Calculated properties

DFT-PBEsol run on CaFe2Al3 (space group Cmcm) finished: lattice constant a = 9.719 Å, lattice parameter b = 8.065 Å, c-axis lattice parameter = 5.075 Å
DFT (r2SCAN) run on LiRaAgAs2 (space group F222) finished: electronic density of states near the Fermi level (within about 0.4 eV) = 0.167 states/eV per atom, G_Hill = 33.42 GPa, Young's modulus (Voigt–Reuss–Hill average) = 82.32 GPa, VRH Poisson's ratio = 0.232, isotropic aggregate V_P = 3.732 km s⁻¹, transverse sound velocity v_t of the polycrystalline aggregate = 2.206 km s⁻¹
DFT (r2SCAN) run on WAlC2 (space group P3m1), C_Al^{×}, supercell of 36 atoms finished: avg. 1NN radial relaxation around the defect (+ outward, − inward) = -0.387 Å, max. displacement of host atoms = 0.433 Å
DFT (r2SCAN) run on MgNi6In5(100) (space group C2/m), film 6.5 angstroms in thickness finished: electronic density of states near the Fermi level (within about 0.2 eV) = 0.567 states/eV per atom
PET-OMat-S (machine-learned potential) run on Pb6STe5 (space group P-3m1) (remark: without LO-TO splitting) finished: maximum zone-center phonon frequency (no LO-TO splitting) = 187 1/cm
DFT (LDA) run on C40 titanium disilicide finished: electronic density of states near the Fermi level (within about 0.2 eV) = 0.418 states/eV per atom
DFT-PBEsol run on Zr4IrRhCo2 (space group Amm2) finished: volume per atom = 16.9 Å³/atom
DFT (r2SCAN) run on Ag4Sn(101) (space group I4/m), film 10.6 angstroms in thickness finished: mean nearest-neighbour (NN) spacing = 2.828 Å, geometric slab thickness excluding atomic radii = 9.389 Å, separation of the closest pair of atoms = 2.760 Å